DFT results

* Ag-for-Al substitution at the Σ5 (310)[001] STGB of θ-CuAl2, solute coverage of one atom per 0.91 nm²: DFT (r2SCAN) (remark: not checked against measurements) energy change on moving the solute from a substitutional site in bulk CuAl2 to the most stable segregation site -0.49 eV